Calculated properties

charge-compensated Dy-doped tetragonal ZrO2 (P42/nmc) with Dy on 6.25% of cation sites and vacancies on 1.56% of O sites, fully relaxed Zr30Dy2O63 supercell, one special quasi-random structure by r2SCAN+rVV10 → average volume per cation 33.73 Å3
a-In–Ga–Zn–O with cation ratio In:Ga:Zn = 2:1:2, In atom (neighbours O at 2.01, 2.06, 2.08 and 2.09 Å; nearest metal Ga at 3.20 Å; 2.88 Å from the defect) at interstitial H (charge 0; as H on metal; nearest metals Zn at 1.7 Å, Ga at 2.0 Å, In at 2.9 Å, In at 3.0 Å and Ga at 3.2 Å) by r²SCAN (remark: a learned potential made the glass; the structure isn't a minimum in HSE06; this method's Ga and In couplings were 30 to 70% too small in two measured radicals; the isotropic part lacks core polarization; this form is never the stable one in HSE06) → Fermi contact term for ¹¹⁵In -25.9 MHz, ¹¹⁵In hyperfine coupling tensor principal component (smallest in magnitude) -25.6 MHz, middle eigenvalue of the In-115 hyperfine matrix (ordered by magnitude) -25.7 MHz, ¹¹⁵In hyperfine coupling tensor principal component (largest in magnitude) -26.3 MHz
a-InGaZnO4 obtained at a quenching rate of 3 K ps⁻¹, Ga atom (bonded to 4 O at 1.83 to 1.88 Å), quenched structure 3, no defects by LAK on r2SCAN geometries (remark: such values missed their lab check; a learned potential made the glass) → C_Q (e²qQ/h) of ⁷¹Ga 16.2 MHz
the gas-phase dissociative ionization e⁻ + ZrCl2(OiPr) → ZrCl2⁺ + OiPr + 2 e⁻ by ωB97M-V//ωB97X-D3(BJ) (remark: not checked against measurements) → thermodynamic threshold energy at 0 K 12.54 eV